DFT results

compound	symmetry	system	theory	volume per atom [A^3/atom]
MnTaSe3	P21/m, No. 11	at 4 GPa	rVV10	20
MoSn2O6	P42/mnm	-	PET-OMat-S (machine-learned potential)	12